Computed values

Formula  Symmetry  Case  Method  Work function Φ [eV]
trigonal tantalum niobium tungsten carbide Ta2NbWC2  No. 156  (11-20) surface, 9.3 Å film  r2SCAN  3.7